Calculated properties

monoclinic Ta2Ru2IrCo3 [C2/m, #12] was studied in DFT (PBEsol), where its shortest distance from Ru to its first shell of neighbours equals 2.635 Å and its longest distance from Ru to its first shell of neighbours equals 2.663 Å.